DFT results

| Formula | Symmetry | System | Functional | Remark | Result |
|---|---|---|---|---|---|
| Mg2CdHgTe4 | Amm2 | Bi substituting for Te (next to 1 Cd, 1 Hg and 2 Mg), 1 in 16 | DFT-LDA | doubtful | net spin moment of the cell 0.000 μB; largest spin moment on one atom 0.000 μB |
| ε-molybdenum trioxide | - | P atom occupying a Mo lattice site, 25% P-doped | r²SCAN | - | net spin moment of the cell 1 μB; largest spin moment on one atom 0.571 μB |
| aluminum niobate | F4̄3m | P atom occupying an O lattice site, 1/16 substitution | MS-PBEl | - | net spin moment of the cell 1 μB |
| CsScHgF₆ | P312 | O atom occupying a F lattice site, 16.7% O-doped | GGA-PBEsol | - | net spin moment of the cell 1 μB; largest spin moment on one atom 0.783 μB |
| Ti4SnTe8 | R-3m | neutral C interstitial, 26-atom cell | optB86b-vdW | doubtful | net spin moment of the cell 0.001 μB; largest spin moment on one atom 0.001 μB |
| CoNi₃Al₄ | Cmmm | Zn atom occupying an Al lattice site, 4.17% Zn-doped | HSE | doubtful | net spin moment of the cell 11.79 μB |
| YScN₂ | P3̄m1 | neutral vacant Y site (site 1 of 2), periodic cell with 48 atoms | HLE17 | doubtful: the moment doesn't fit the electron count, so bands are partly filled on this k-mesh | net spin moment of the cell 2.769 μB; largest spin moment on one atom 0.330 μB |
| laurite (ruthenium disulfide) | - | Cl atom occupying a S lattice site, 1/16 substitution | r²SCAN | doubtful | net spin moment of the cell 0.967 μB |
| Ag₂CrGaF₈ | Cmmm | neutral vacant Ag site, periodic cell with 24 atoms | GGA-PBEsol | - | net spin moment of the cell 5 μB; largest spin moment on one atom 2.229 μB |
| wurtzite-derived Mg₂PN₃ | - | Sb atom occupying a Mg lattice site, 6.25% Sb-doped | DFT-LDA | - | net spin moment of the cell 0.999 μB; largest spin moment on one atom 0.240 μB |
| In2NP | P3m1 | Sn substituting for P (site 3 of 4), 25% Sn | SCAN0 | doubtful: the cell isn't fully relaxed | net spin moment of the cell 0.333 μB; largest spin moment on one atom 0.152 μB |
| stannite Cu₂CdSiTe₄ | I4̄2m | Hf atom occupying a Cd lattice site, 1/4 substitution | r²SCAN | doubtful | net spin moment of the cell 0.155 μB; largest spin moment on one atom 0.093 μB |
| Ba2LaRuO6 | R-3 | F substituting for O, 1 in 18 | r²SCAN | not the ground state | net spin moment of the cell 8 μB; largest spin moment on one atom 1.728 μB |
| strontium hexafluorotitanate | Fm3̄m | vanadium atom occupying a Ti lattice site, 1/4 substitution | LDA+U | - | net spin moment of the cell 1.001 μB; largest spin moment on one atom 1.060 μB |
| ferric chloride | P1 | Se atom occupying a Cl lattice site (site 3 of 6), 1/24 substitution | rVV10 | - | net spin moment of the cell 1 μB; largest spin moment on one atom 3.573 μB |
| ZrP₂O₆F₂ | P3̄ | neutral F self-interstitial, periodic cell with 33 atoms | MVS | doubtful: the moment doesn't fit the electron count, so bands are partly filled on this k-mesh | net spin moment of the cell 0.787 μB; largest spin moment on one atom 0.087 μB |
| Sr2CuSi2O7 | P-421m | N substituting for O (site 1 of 3), 7.14% N | PBEsol+SOC | - | net spin moment of the cell 2.991 μB; largest spin moment on one atom 0.659 μB; largest orbital moment on one atom, in size 0.153 μB |
| SrMg3SnN4 | Cm | neutral Mg vacancy (site 3 of 3), 27-atom cell | r²SCAN | - | net spin moment of the cell 2 μB; largest spin moment on one atom 0.542 μB |
| Cu2CdSiS4 | Pmn21 | Ti substituting for Cd, 1 in 4 | r2SCAN+rVV10 | - | net spin moment of the cell 2 μB; largest spin moment on one atom 1.525 μB |
| YHBrI | R3m | neutral Y self-interstitial, periodic cell with 28 atoms | DFT-LDA | doubtful | net spin moment of the cell 0.462 μB; largest spin moment on one atom 0.079 μB |
| RbCaVCl₆ | P312 | neutral Rb self-interstitial, periodic cell with 27 atoms | r²SCAN | - | net spin moment of the cell 7 μB; largest spin moment on one atom 2.160 μB |
| Sc2VAlO6 | R3 | Mn substituting for V, 1 in 4 | TASK | - | net spin moment of the cell 10 μB; largest spin moment on one atom 4.445 μB |
| cristobalite-type PNO | I2₁2₁2₁ | neutral vacant P site, periodic cell with 48 atoms | vdW-DF | - | net spin moment of the cell 1 μB; largest spin moment on one atom 0.317 μB |
| Nb₂Mn₃Ge | R3̄m | neutral vacant Mn site, periodic cell with 24 atoms | revTPSS | doubtful | net spin moment of the cell 13.58 μB |
| BaZrAs₂O₈ | P3̄ | Ge atom occupying an As lattice site, 1/6 substitution | GGA-PBEsol | - | net spin moment of the cell 1 μB; largest spin moment on one atom 0.420 μB |
| Mg2ZnBN3 | P63/mmc | Li substituting for Zn, 1 in 6 | GGA-PBEsol | doubtful | net spin moment of the cell 0.200 μB; largest spin moment on one atom 0.045 μB |
| tetragonal manganese mononitride | - | Ni atom occupying a Mn lattice site, 1/16 substitution | r²SCAN | doubtful | net spin moment of the cell 2.171 μB |
| D022 VPd₃ | I4/mmm | Fe atom occupying a vanadium lattice site, 1/8 substitution | GGA-PBEsol | doubtful | net spin moment of the cell 3.572 μB |
| Al₄N₃P | Pm | Si atom occupying a P lattice site, 1/4 substitution | r2SCAN+D3(BJ)-ATM | - | net spin moment of the cell 1 μB; largest spin moment on one atom 0.069 μB |
| delafossite copper gallium oxide | R3̄m | Mn atom occupying a Cu lattice site, 25% Mn-doped | GGA-PBEsol | - | net spin moment of the cell 4.032 μB; largest spin moment on one atom 3.386 μB |
| TiSiC₂ | P4̄m2 | B atom occupying a C lattice site, 1/16 substitution | r2SCAN+rVV10 | - | net spin moment of the cell 1 μB; largest spin moment on one atom 0.278 μB |
| kesterite Cu2ZnGeS4 | I-4 | B substituting for Ge, 1 in 4 | r2SCAN-L | doubtful: the moment doesn't fit the electron count, so bands are partly filled on this k-mesh | net spin moment of the cell 0.772 μB; largest spin moment on one atom 0.091 μB |